Calculations on Li$_{2}$PtIn (space group F-43m) with r²SCAN yield a plasma frequency of 7.22 eV, a root-mean-square Fermi velocity of 9.64 ×10⁵ m/s and a resistivity–mean free path product (ρλ) of 9.45 ×10⁻¹⁶ Ω m².
With r²SCAN, we obtain for Y$_{2}$Ni$_{3}$CuGe$_{4}$ (space group P-4m2) a plasma frequency of 5.11 eV, a root-mean-square Fermi velocity of 6.42 ×10⁵ m/s, a resistivity–mean free path product (ρλ) of 12.4 ×10⁻¹⁶ Ω m², a lowest plasma frequency ω$_{p}$ of 4.31 eV, a largest principal plasma frequency of 5.47 eV and a ρ × λ (best axis) of 10.7 ×10⁻¹⁶ Ω m².
Calculations on Y2Co3Ga (space group P63/mmc) with r²SCAN yield a plasma frequency of 2.26 eV, a root-mean-square Fermi velocity of 2.67 ×10⁵ m/s, a resistivity–mean free path product (ρλ) of 32.4 ×10⁻¹⁶ Ω m², a lowest plasma frequency ω$_{p}$ of 1.63 eV, a largest principal plasma frequency of 3.16 eV and a ρ × λ (best axis) of 19.2 ×10⁻¹⁶ Ω m².
Calculations on SrNi$_{2}$Cu$_{4}$ (space group I4/mmm) with r²SCAN yield a plasma frequency of 3.61 eV, a root-mean-square Fermi velocity of 3.56 ×10⁵ m/s, a resistivity–mean free path product (ρλ) of 14.3 ×10⁻¹⁶ Ω m², a lowest plasma frequency ω$_{p}$ of 3.04 eV, a largest principal plasma frequency of 3.86 eV and a ρ × λ (best axis) of 12.3 ×10⁻¹⁶ Ω m².
With r²SCAN, we obtain for Mn3Pt12Sn (space group P4/mmm) a plasma frequency of 3.68 eV, a root-mean-square Fermi velocity of 3.30 ×10⁵ m/s, a resistivity–mean free path product (ρλ) of 13.5 ×10⁻¹⁶ Ω m², a lowest plasma frequency ω$_{p}$ of 3.03 eV, a largest principal plasma frequency of 3.97 eV and a ρ × λ (best axis) of 11.9 ×10⁻¹⁶ Ω m².
Calculations on Zr$_{2}$ZnGe (space group P2$_{1}$/m) with r²SCAN yield a plasma frequency of 3.78 eV, a root-mean-square Fermi velocity of 4.23 ×10⁵ m/s, a resistivity–mean free path product (ρλ) of 15.2 ×10⁻¹⁶ Ω m², a lowest plasma frequency ω$_{p}$ of 2.38 eV, a largest principal plasma frequency of 5.19 eV and a ρ × λ (best axis) of 7.87 ×10⁻¹⁶ Ω m².
With r²SCAN, we obtain for Ba$_{4}$NiZn$_{3}$ (space group Pmm2) a plasma frequency of 2.76 eV, a root-mean-square Fermi velocity of 3.56 ×10⁵ m/s, a resistivity–mean free path product (ρλ) of 25.0 ×10⁻¹⁶ Ω m², a lowest plasma frequency ω$_{p}$ of 1.93 eV, a largest principal plasma frequency of 3.55 eV and a ρ × λ (best axis) of 16.9 ×10⁻¹⁶ Ω m².
With r²SCAN, we obtain for Sc4Pt3Ag (space group R-3m) a plasma frequency of 4.66 eV, a root-mean-square Fermi velocity of 4.88 ×10⁵ m/s, a resistivity–mean free path product (ρλ) of 12.1 ×10⁻¹⁶ Ω m², a lowest plasma frequency ω$_{p}$ of 4.50 eV, a largest principal plasma frequency of 4.73 eV and a ρ × λ (best axis) of 11.6 ×10⁻¹⁶ Ω m².
Calculations on ScPtZn2 (space group Fm-3m) with r²SCAN yield a plasma frequency of 5.40 eV, a root-mean-square Fermi velocity of 7.26 ×10⁵ m/s and a resistivity–mean free path product (ρλ) of 12.5 ×10⁻¹⁶ Ω m².
With r²SCAN, we obtain for HfCu$_{2}$Zn$_{10}$ (space group Fmmm) a plasma frequency of 5.18 eV, a root-mean-square Fermi velocity of 7.92 ×10⁵ m/s, a resistivity–mean free path product (ρλ) of 15.4 ×10⁻¹⁶ Ω m², a lowest plasma frequency ω$_{p}$ of 4.66 eV, a largest principal plasma frequency of 6.05 eV and a ρ × λ (best axis) of 11.8 ×10⁻¹⁶ Ω m².
With r²SCAN, we obtain for FeCo$_{2}$ (space group C2/m) a plasma frequency of 7.23 eV, a root-mean-square Fermi velocity of 5.78 ×10⁵ m/s, a resistivity–mean free path product (ρλ) of 7.28 ×10⁻¹⁶ Ω m², a lowest plasma frequency ω$_{p}$ of 7.07 eV, a largest principal plasma frequency of 7.48 eV and a ρ × λ (best axis) of 6.63 ×10⁻¹⁶ Ω m².
With r²SCAN, we obtain for Y$_{2}$P (space group Pnma) a plasma frequency of 2.22 eV, a root-mean-square Fermi velocity of 2.93 ×10⁵ m/s, a resistivity–mean free path product (ρλ) of 30.0 ×10⁻¹⁶ Ω m², a lowest plasma frequency ω$_{p}$ of 2.16 eV, a largest principal plasma frequency of 2.32 eV and a ρ × λ (best axis) of 26.3 ×10⁻¹⁶ Ω m².
Calculations on La$_{2}$AgAuZn$_{4}$ (space group Amm2) with r²SCAN yield a plasma frequency of 3.77 eV, a root-mean-square Fermi velocity of 4.40 ×10⁵ m/s, a resistivity–mean free path product (ρλ) of 16.3 ×10⁻¹⁶ Ω m², a lowest plasma frequency ω$_{p}$ of 3.40 eV, a largest principal plasma frequency of 4.20 eV and a ρ × λ (best axis) of 13.9 ×10⁻¹⁶ Ω m².
With r²SCAN, we obtain for Ca$_{2}$Zn$_{6}$Ge$_{3}$ (space group P-62m) a plasma frequency of 3.10 eV, a root-mean-square Fermi velocity of 6.08 ×10⁵ m/s, a resistivity–mean free path product (ρλ) of 32.9 ×10⁻¹⁶ Ω m², a lowest plasma frequency ω$_{p}$ of 2.20 eV, a largest principal plasma frequency of 4.38 eV and a ρ × λ (best axis) of 17.3 ×10⁻¹⁶ Ω m².
With r²SCAN, we obtain for Sr$_{2}$Cu$_{4}$Zn$_{3}$Ga (space group P-4m2) a plasma frequency of 4.88 eV, a root-mean-square Fermi velocity of 6.34 ×10⁵ m/s, a resistivity–mean free path product (ρλ) of 14.2 ×10⁻¹⁶ Ω m², a lowest plasma frequency ω$_{p}$ of 3.92 eV, a largest principal plasma frequency of 5.30 eV and a ρ × λ (best axis) of 11.8 ×10⁻¹⁶ Ω m².
Calculations on Ba3Pd2Bi4 (space group C2/m) with r²SCAN+rVV10 yield a plasma frequency of 1.33 eV, a root-mean-square Fermi velocity of 3.50 ×10⁵ m/s, a resistivity–mean free path product (ρλ) of 107 ×10⁻¹⁶ Ω m², a lowest plasma frequency ω$_{p}$ of 0.67 eV, a largest principal plasma frequency of 1.61 eV and a ρ × λ (best axis) of 80.6 ×10⁻¹⁶ Ω m².
Calculations on Hf$_{2}$ZrFe$_{2}$Pd$_{2}$As$_{4}$ (space group Pm) with r²SCAN yield a plasma frequency of 1.29 eV, a root-mean-square Fermi velocity of 2.67 ×10⁵ m/s, a resistivity–mean free path product (ρλ) of 83.7 ×10⁻¹⁶ Ω m², a lowest plasma frequency ω$_{p}$ of 0.88 eV, a largest principal plasma frequency of 1.53 eV and a ρ × λ (best axis) of 61.1 ×10⁻¹⁶ Ω m².
With r²SCAN, we obtain for CaPd5 (space group P6/mmm) a plasma frequency of 4.97 eV, a root-mean-square Fermi velocity of 4.43 ×10⁵ m/s, a resistivity–mean free path product (ρλ) of 9.67 ×10⁻¹⁶ Ω m², a lowest plasma frequency ω$_{p}$ of 4.56 eV, a largest principal plasma frequency of 5.69 eV and a ρ × λ (best axis) of 6.78 ×10⁻¹⁶ Ω m².
Calculations on KCu$_{2}$F$_{8}$ (space group I422) with r²SCAN yield a plasma frequency of 0.71 eV, a root-mean-square Fermi velocity of 0.52 ×10⁵ m/s, a resistivity–mean free path product (ρλ) of 67.5 ×10⁻¹⁶ Ω m², a lowest plasma frequency ω$_{p}$ of 0.11 eV, a largest principal plasma frequency of 0.86 eV and a ρ × λ (best axis) of 46.6 ×10⁻¹⁶ Ω m².
With r²SCAN, we obtain for Pd8Cu2Se (space group Immm) a plasma frequency of 3.66 eV, a root-mean-square Fermi velocity of 3.68 ×10⁵ m/s, a resistivity–mean free path product (ρλ) of 15.2 ×10⁻¹⁶ Ω m², a lowest plasma frequency ω$_{p}$ of 3.42 eV, a largest principal plasma frequency of 3.92 eV and a ρ × λ (best axis) of 14.7 ×10⁻¹⁶ Ω m².
With r²SCAN, we obtain for LaYCu$_{2}$GeSi (space group P3m1) a plasma frequency of 2.48 eV, a root-mean-square Fermi velocity of 4.11 ×10⁵ m/s, a resistivity–mean free path product (ρλ) of 37.4 ×10⁻¹⁶ Ω m², a lowest plasma frequency ω$_{p}$ of 1.65 eV, a largest principal plasma frequency of 2.80 eV and a ρ × λ (best axis) of 31.4 ×10⁻¹⁶ Ω m².
With r²SCAN+rVV10, we obtain for Ba$_{2}$NiAuAs$_{2}$ (space group P-6m2) a plasma frequency of 3.04 eV, a root-mean-square Fermi velocity of 5.12 ×10⁵ m/s, a resistivity–mean free path product (ρλ) of 31.3 ×10⁻¹⁶ Ω m², a lowest plasma frequency ω$_{p}$ of 0.21 eV, a largest principal plasma frequency of 3.72 eV and a ρ × λ (best axis) of 21.0 ×10⁻¹⁶ Ω m².
With r²SCAN, we obtain for Nb3MoRu (space group Cmcm) a plasma frequency of 4.73 eV, a root-mean-square Fermi velocity of 5.65 ×10⁵ m/s, a resistivity–mean free path product (ρλ) of 14.0 ×10⁻¹⁶ Ω m², a lowest plasma frequency ω$_{p}$ of 4.04 eV, a largest principal plasma frequency of 5.15 eV and a ρ × λ (best axis) of 12.3 ×10⁻¹⁶ Ω m².
With r²SCAN, we obtain for La$_{2}$Ni$_{4}$Ga$_{3}$Ge (space group P-4m2) a plasma frequency of 3.87 eV, a root-mean-square Fermi velocity of 3.86 ×10⁵ m/s, a resistivity–mean free path product (ρλ) of 13.4 ×10⁻¹⁶ Ω m², a lowest plasma frequency ω$_{p}$ of 2.73 eV, a largest principal plasma frequency of 4.32 eV and a ρ × λ (best axis) of 10.7 ×10⁻¹⁶ Ω m².